Computed values

We ran HSE06 on r2SCAN+rVV10 geometries on an isolated slab with 8 metal-atom layers built from bulk P42/nmc HfO2 in the (100) orientation (orientation referred to a 3.6 Å × 3.6 Å × 5.2 Å cell, in-plane strain εxx = εyy = -1.5%, uncovered faces) (remark: not checked against measurements) and found that its energy of the equally strained parent crystal relative to the unstrained bulk monoclinic (P21/c) phase is 172.8 meV per cation.